r²SCAN gives the B20 PtAl(111) surface in P213 (Pt-terminated, with 3 Al beneath and, on the other side, Al-terminated, with 3 Pt beneath) a mean surface energy of 2.05 J/m² and a mean tensile surface stress averaged over directions of 1.7 N/m. r²SCAN predicts that the Y2Ru4IrB4(111) surface in Fmmm (Ru-terminated, with Y beneath and, on the other side, Y-terminated, with B beneath) has a mean surface energy of 2.31 J/m² and a mean tensile surface stress averaged over directions of 1.0 N/m. r²SCAN gives the ScZrIn(0001) surface in P63/mmc (ScIn-terminated, with Zr beneath and, on the other side, Zr-terminated, with ScIn beneath) a mean surface energy of 1.57 J/m² and a mean tensile surface stress averaged over directions of 0.5 N/m. r²SCAN predicts that the NbNi4Rh(100) surface in F-43m (Rh-terminated, with 2 Ni beneath and, on the other side, terminated by 2 Ni, with Nb beneath) has a mean surface energy of 2.72 J/m² and a mean tensile surface stress averaged over directions of 2.2 N/m. r²SCAN predicts that the MoRu7(0001) surface in P-6m2 (terminated by 4 Ru, with MoRu3 beneath and, on the other side, MoRu3-terminated, with 4 Ru beneath) has a mean surface energy of 2.73 J/m² and a mean tensile surface stress averaged over directions of 2.7 N/m. r²SCAN predicts that the NiSb3(110) surface in Im-3 (terminated by a half layer of Sb, with 2 Sb beneath) has a mean surface energy of 0.59 J/m² and a mean tensile surface stress averaged over directions of 0.9 N/m. r2SCAN+rVV10 gives the GaAlSbAs(0001) surface in R3m (Ga-terminated, with As beneath and, on the other side, Sb-terminated, with Al beneath) a mean surface energy of 1.19 J/m² and a mean tensile surface stress averaged over directions of 1.4 N/m. r²SCAN predicts that the C15 YIr2(110) surface in Fd-3m (Ir-terminated, with YIr beneath and, on the other side, YIr-terminated, with Ir beneath) has a mean surface energy of 2.28 J/m² and a mean tensile surface stress averaged over directions of 1.6 N/m. r²SCAN gives the C15 terbium dialuminide(111) surface (Tb-terminated, with Al beneath and, on the other side, terminated by 3 Al, with Tb beneath) a mean surface energy of 1.40 J/m² and a mean tensile surface stress averaged over directions of 1.3 N/m. r²SCAN gives the Cu2ZnSiTeS3(110) surface in Cm (terminated by a half layer of Zn, with Te beneath and, on the other side, terminated by a half layer of Zn, with S beneath) a mean surface energy of 0.44 J/m² and a mean tensile surface stress averaged over directions of 0.5 N/m. r²SCAN predicts that the (100) surface of TiAu2Zn in Fm-3m (ending in TiZn over 2 Au and, on the other side, ending in 2 Au over TiZn) has a mean surface energy of 1.71 J/m² and a mean tensile surface stress averaged over directions of 1.8 N/m. r²SCAN predicts that the Mn2CoAl(111) surface in F-43m (Mn-terminated, with Al beneath and, on the other side, Mn-terminated, with Co beneath) has a mean surface energy of 2.43 J/m² and a mean tensile surface stress averaged over directions of 1.0 N/m. r²SCAN predicts that the Sc3ZrSn2C2(0001) surface in P3m1 (Sc-terminated, with C, Sc, Sn and Zr beneath and, on the other side, Sn-terminated, with Sc, C and Zr beneath) has a mean surface energy of 1.75 J/m² and a mean tensile surface stress averaged over directions of 1.0 N/m. r²SCAN gives the CoSn-type RhPb(0001) surface (terminated by 2 Pb, with Rh3Pb beneath and, on the other side, Rh3Pb-terminated, with 2 Pb beneath) a mean surface energy of 0.94 J/m² and a mean tensile surface stress averaged over directions of 2.0 N/m. r²SCAN predicts that the CuInSeS(110) surface in Cc (Cu-terminated, with S beneath and, on the other side, Se-terminated, with In beneath) has a mean surface energy of 0.45 J/m² and a mean tensile surface stress averaged over directions of 0.0 N/m. r²SCAN predicts that the Ta11Ru(011) surface in Immm (Ta-terminated, with Ru beneath and, on the other side, Ta-terminated, with Ta, Ta, Ta, Ta and Ta beneath) has a mean surface energy of 2.97 J/m² and a mean tensile surface stress averaged over directions of 2.7 N/m.